## H-passivated Ge(110), one H per top Ge, with 4.4 nm⁻² O added by adsorption, reaction H2O(g) → O(surface) + H2(g), 1.36 nm² surface cell
RPBE//r2SCAN+rVV10 results
remark: r2SCAN+rVV10 missed its lab check on metals
mean reaction energy (from zero up to this coverage): -0.05 eV